With r2SCAN, we obtain for C2H4AgN5O5 in Cc, monoclinic (remark: signs depend on the cell's orientation) a d11 (SHG) of -3.75 pm/V, a d13 (SHG) of -1.30 pm/V, a d31 (SHG) of -1.24 pm/V, a d33 (SHG) of 1.07 pm/V, a d12 (SHG) of -0.94 pm/V and a d32 (SHG) of 0.89 pm/V.